{"compound": "Y3PdCu2", "space_group": "P4/mmm, #123", "system": "(101) face, 9.8 Å film", "method": "HSE06", "remark": "doubtful: it includes the strain energy of another functional's geometry", "γ_surf [J/m²]": 1.3}